First-principles data

AFQMC on cohesion (with the RPA's size correction) gives Li<sub>4</sub>B<sub>2</sub>O<sub>5</sub> (space group C2/c) an auxiliary-field QMC cohesive energy E<sub>coh</sub> of 5.42 eV/atom and a correlation share of E<sub>coh</sub> of 28 %.